Computed values

r²SCAN+D3(BJ) run on 2H-SnS2 [P-3m1] finished: calculated E_g = 1.53 eV [experiment: band gap = 2.31 eV]
r2SCAN meta-GGA run on BiVO4 [No. 60] finished: calculated E_g = 2.79 eV
LAK run on WIr [No. 221], in the WAg lattice finished: calculated E_g = 0.00 eV
HSE06@PBE run on NaLiTa2O6 [No. 65] finished: calculated E_g = 4.15 eV
HSE06@PBE run on CsNaTa2O6 [No. 123] finished: calculated E_g = 3.80 eV
MS2 run on Sn2Ge2Se3Te [P4/mmm], at 2 GPa finished: calculated E_g = 0.00 eV
rev-vdW-DF2 run on AgCuIn2 [No. 99] finished: calculated E_g = 0.00 eV
GGA-PBE run on YScGaN3 [No. 156] finished: calculated E_g = 0.85 eV
GGA-PBE run on Zr3SSe5 [No. 156] finished: calculated E_g = 0.22 eV
WC run on La2CoCuSb4 [No. 115], biaxial ε_∥ = +1.5%, (001) plane finished: calculated E_g = 0.00 eV
GW (G0W0 from PBE) run on zinc blende ZnTe, biaxial ε_∥ = +1.5%, (110) plane finished: calculated E_g = 2.04 eV [experiment: unstrained ZnTe (zincblende, F-43m): band gap = 2.3 eV]
B3LYP run on InAl3As4 [Pm], on the lattice of GaAl3As4 finished: calculated E_g = 2.50 eV
PBE+D3(BJ) run on Si2GeO6 [No. 21], biaxial ε_∥ = -2.4%, (001) plane finished: calculated E_g = 4.65 eV
GGA-PBEsol run on zinc-blende HgSe [F-43m], +1.5% biaxial strain in the (001) plane finished: calculated E_g = 0.00 eV [experiment: unstrained HgSe (F-43m): band gap = 0.0 eV (zero-gap material)]
GGA-PBE run on BaPbZr2O6 [Amm2] finished: calculated E_g = 3.49 eV
PBE+D3(BJ) run on CaPb3I8, sheet finished: calculated E_g = 2.74 eV